Calculated properties

We ran r²SCAN on tetragonal GaRuHfSc (space group #99) and found that its volume is 17.5 Å³/atom.

We ran r2SCAN+rVV10 on Sr2ZnAs2 (space group Cmc21) and found that its shear modulus is 28.5 GPa, its Young's modulus is 71.4 GPa, its Poisson ratio is 0.25, its density is 4.84 g/cm³, its hydrostatic bulk modulus is 47.2 GPa and its universal anisotropy index is 0.67.

When monoclinic In3W2Sc4C3 (space group #15) is calculated with r²SCAN, the resistivity times mean free path along worst axis is 109 ×10⁻¹⁶ Ω m².

We ran r2SCAN+U on triclinic CoSbP2O8 (space group #2) and found that its electrons per atom (filled shells, Co 3d) is 7.2, its band centre from the valence band top (filled shells, Co 3d) is -2.44 eV, its electrons per atom (filled shells, Sb 5s) is 1.2, its band centre from the valence band top (filled shells, Sb 5s) is -7.44 eV, its electrons per atom (filled shells, Sb 5p) is 1.2 and its band centre from the valence band top (filled shells, Sb 5p) is -6.06 eV.

When orthorhombic SrBa3 (space group #63) is calculated with r²SCAN, the calculated band gap is 0.00 eV.

When HfTaTe4 (space group C2/m) is calculated with r2SCAN+rVV10, the elastic constant (C44) is 27.1 GPa, the elastic constant (C55) is 19.7 GPa, the elastic constant (C66) is 23.0 GPa, the elastic constant (C15) is -2.8 GPa, the elastic constant (C25) is -5.4 GPa and the elastic constant (C35) is -14.8 GPa.

We ran r²SCAN on monoclinic Sc2BiTl3S6 (space group #12) and found that its electrons per atom (filled shells, Sc 3d) is 1.6, its electrons per atom (filled shells, S 3p) is 4.8 and its band centre from the valence band top (filled shells, S 3p) is -2.72 eV.

When orthorhombic Al3RhSc2YSi2 (space group #38) is calculated with r²SCAN, the absorption of a small sphere in water (400 to 700 nm) is 11 μm²/μm³ and the absorption of a small sphere in water (700 to 1350 nm) is 3.9 μm²/μm³.

We ran r²SCAN on Zr2Se3 (space group C2/c) and found that its mean Bader charge (Zr) is 1.82 e and its mean Bader charge (Se) is -1.21 e.

We ran r²SCAN on monoclinic Ta2PaLiO8 (space group #12) and found that its nearest neighbours (Ta–O) is 1.91 Å, its nearest neighbours (Pa–O) is 2.12 Å and its nearest neighbours (Li–O) is 2.13 Å.

We ran r²SCAN on monoclinic AuTeO4 (space group #14) and found that its states at the Fermi level is 0.061 per eV per atom.

When monoclinic PuLiRbBr5 (space group #15) is calculated with HSE, the calculated least direct gap is 3.35 eV.

When Ca3Zr2NbN6 (space group C2/m) is calculated with r²SCAN, the mean Bader charge (Ca) is 1.40 e, the mean Bader charge (Zr) is 2.25 e, the mean Bader charge (Nb) is 2.29 e and the mean Bader charge (N) is -1.83 e.

When monoclinic PaTl4S4 (space group #12) is calculated with r2SCAN+rVV10, the electron mass within layers is 1.1 m_e, the electron density of states mass is 3.3 m_e, the effective density of conduction states at 300 K is 1.5e+20 per cm³, the distance to the next conduction band of its spin is 0.06 eV, the hole mass is 24 m_e and the hole mass within layers is 20 m_e.

When monoclinic Fe2MgAsO4 (space group #15) is calculated with r2SCAN+U, the states at the Fermi level per eV per atom of its element (Fe 3d) is 0.005, the states at the Fermi level per eV per atom of its element (As 4s) is 0.014, the states at the Fermi level per eV per atom of its element (As 4p) is 0.076 and the states at the Fermi level per eV per atom of its element (O 2p) is 0.009.

We ran r2SCAN+rVV10 on orthorhombic Bi3Cs2 (space group #69) and found that its absorption of a small sphere in water (400 to 700 nm) is 14 μm²/μm³ and its absorption of a small sphere in water (700 to 1350 nm) is 3.8 μm²/μm³.

We ran r2SCAN+rVV10 shifted to the HSE06 gap on monoclinic C6H9ClN2O2 (space group #15) and found that its onset of direct absorption at 1 per μm is 5.66 eV, its calculated onset above band gap is 0.20 eV, its onset of direct absorption at 10 per μm is 5.79 eV, its direct absorption at 589 nm is 0.00 per μm and its efficiency of an ideal solar cell 0.5 μm thick by direct absorption is 0.0 %.

In experiments on Fe4YP12 (Im-3), the bulk modulus is 144 GPa (filled skutterudite). We ran r²SCAN on filled skutterudite Fe4YP12 and found that its shear modulus is 127 GPa, its Young's modulus is 303 GPa, its Poisson ratio is 0.20, its density is 4.87 g/cm³, its hydrostatic bulk modulus is 166 GPa and its universal anisotropy index is 0.01.

When tetragonal Zn4MgCa2Ge3 (space group #115) is calculated with r²SCAN, the energy of formation is -0.39 eV/atom.

When ThMn12-type Fe12Y is calculated with r²SCAN, the energy of formation is 0.03 eV/atom.

When tetragonal SnFeYLa2 (space group #123) is calculated with r²SCAN, the mean Bader charge (La) is 0.92 e, the mean Bader charge (Y) is 1.48 e, the mean Bader charge (Fe) is -1.33 e and the mean Bader charge (Sn) is -1.98 e.

When rhombohedral YLaTe2 (space group #160) is calculated with r2SCAN+rVV10, the calculated band gap with spin-orbit coupling is 0.00 eV.

When orthorhombic NbTa2Si6 (space group #21) is calculated with r²SCAN, the elastic constant (C44) is 148 GPa, the elastic constant (C55) is 148 GPa and the elastic constant (C66) is 153 GPa.

We ran r2SCAN+rVV10 on HgN2Br2 (space group C2/m) and found that its mean Bader charge (Hg) is 0.72 e, its mean Bader charge (N) is -0.01 e and its mean Bader charge (Br) is -0.35 e.

When triclinic C26H24N2O6 (space group #2) is calculated with r2SCAN+rVV10, the electrons per atom (filled shells, C 2p) is 2.7, the band centre from the valence band top (filled shells, C 2p) is -5.59 eV, the electrons per atom (filled shells, H 1s) is 0.6, the band centre from the valence band top (filled shells, H 1s) is -6.52 eV, the electrons per atom (filled shells, O 2p) is 4.5 and the band centre from the valence band top (filled shells, O 2p) is -4.53 eV.

We ran r²SCAN on Hf3GeO8 (space group P-43m) and found that its mean electron mass is 1.70 m_e.

We ran r²SCAN on tetragonal Ga2PdZr (space group #123) and found that its electrons per atom (filled shells, Zr 4d) is 3.2, its band centre from the Fermi level (filled shells, Zr 4d) is -2.36 eV, its electrons per atom (filled shells, Pd 4d) is 9.2, its band centre from the Fermi level (filled shells, Pd 4d) is -3.35 eV, its electrons per atom (filled shells, Ga 4s) is 1.1 and its band centre from the Fermi level (filled shells, Ga 4s) is -6.47 eV.

When monoclinic RbCu2(CN)3·H2O (space group #14) is calculated with r2SCAN+rVV10, the mean Bader basin volume (Rb) is 27.4 Å³, the mean Bader basin volume (Cu) is 14.3 Å³, the mean Bader basin volume (C) is 12.5 Å³, the mean Bader basin volume (O) is 20.0 Å³, the mean Bader basin volume (N) is 18.3 Å³ and the mean Bader basin volume (H) is 2.3 Å³.

We ran r2SCAN+U on orthorhombic Co2RbCs2F7 (space group #44) and found that its energy of formation is -2.71 eV/atom.

When orthorhombic Bi3Sr2 (space group #71) is calculated with r2SCAN+rVV10, the reflectance (450 nm) is 52 %, the reflectance (550 nm) is 54 %, the reflectance (633 nm) is 52 % and the reflectance (650 nm) is 50 %.

When orthorhombic Pd2La2Ge3 (space group #63) is calculated with r²SCAN, the reflectance (450 nm) is 47 %, the reflectance (550 nm) is 49 %, the reflectance (633 nm) is 47 % and the reflectance (650 nm) is 46 %.

When Li2Ba3Cd2As4 (space group P-3m1) is calculated with r2SCAN + spin-orbit coupling, the valence split off energy is 0.28 eV, the valence spin splitting is 0.00 meV, the valence spin splitting coefficient α is 0.00 eV Å, the conduction spin splitting is 0.00 meV and the conduction spin splitting coefficient α is 0.00 eV Å.